- InAl2P2As (Cm), (010) surface, 4.0 Å film: DFT-r2SCAN surface energy γ 0.69 J m⁻²
- monoclinic Bi₄Te₄SO (P2/m, No. 10): rev-vdW-DF2 Voigt–Reuss–Hill shear modulus 17.20 GPa, Hill-averaged Young's modulus 43.97 GPa, highest zone-center phonon frequency of the computed cell 206.9 1/cm, ν_VRH 0.278
- Ir2RhGa6 (P-3m1), Si substituting for Ga (next to 4 Ir), 1 in 24: DFT-HSE06 electronic density of states near the Fermi level (within about 0.4 eV) 0.358 states/eV per atom
- ordered HfPtS₁.₅Se₂.₅, two-dimensional crystal: TASK (remark: doubtful) valence band maximum below the vacuum level 5.84 eV